Within DFT (r2SCAN), SrCaPb (space group P4/nmm) is found to have a ρ_calc of 4.66 g/cm^3, a formation energy with respect to competing phases of 75 meV atom⁻¹ and a cohesive energy Ec of 2.92 eV atom⁻¹.

ordered Hg0.75Cd0.25Cl (space group #12) was studied in r2SCAN+D4, where its average volume per atom equals 27.3 Å³ per atom.